When the dilute limit of Be doping in alpha-Ti3AlC2 is calculated with r2SCAN meta-GGA, the E_sol(Be_C) is 2.35 eV, the solution energy of Be on the C site at saturation is 2.60 eV and the change in supercell volume on replacing one carbon atom with beryllium is 6.5 Å³.
When the dilute limit of Be doping in cubic NbC is calculated with r2SCAN meta-GGA, the E_sol(Be_C) is 1.68 eV, the solution energy of Be on the C site at saturation is 2.12 eV and the change in supercell volume on replacing one carbon atom with beryllium is 4.0 Å³.